substrate-free ZrO₂ film with a thickness of 6 cation layers, cut parallel to the (001) plane of the polar Pca21 crystal, polar c axis, 1×2 cell, 2 OH⁻ on the P+ face and 2 H⁺ on the P− face, 2 Gd_Zr + 1 V_O per 53 Å² cell, Gd in the outermost cation layer of the P+ face by PBEsol on r²SCAN+rVV10 geometries (remark: not checked against measurements; includes a lasting rearrangement of the host) => energy of solution of bixbyite Gd₂O₃ with formation of monoclinic ZrO₂ -0.303 eV per Gd
T-phase (P42/nmc) Hf₀.₅Zr₀.₅O₂ (101) film with 6 layers of metal ions and vacuum on both sides, indexed on a 3.6 × 3.6 × 5.2 Å cell, Hf and Zr in alternate planes, with 2 H2O taken up on each face, doped with 2 Gd for Hf and 1 O vacancy per 45 Å² cell, dopants in the middle layers by PBEsol on r²SCAN+rVV10 geometries (remark: not checked against measurements) => energy of solution of bixbyite Gd₂O₃ with formation of monoclinic HfO₂ -0.354 eV per Gd